HSE06 gives a Mg_Si-O_N pair in beta-Si3N4 (charge +1, spin 1, on the N site with 3 Si at a mean 1.74 Å, about C1 symmetry, nucleus: Si with 4 N at 1.71 to 1.74 Å, 4.12 Å from the atom with the most spin) a site spin magnetisation (Voronoi-cell integration) of -0.002 electrons, a s-orbital spin population in the atom's PAW sphere of -0.003 electrons, a spin-up minus spin-down p occupation in the atom's PAW sphere of -0.008 electrons and a d-orbital spin population in the atom's PAW sphere of 0.005 electrons.